Computed values

Q: What does LDA give for PtAg3 in Pm-3m (remark: doubtful)?
A: The electronic density of states near the Fermi level (within about 0.2 eV) is 0.291 states/eV per atom.

Q: What does MACE-MPA-0 (machine-learned potential) give for Ti2LiO4(010) in Imm2 (film thickness 4.0 Å)?
A: The surface energy σ is 0.45 J/m2.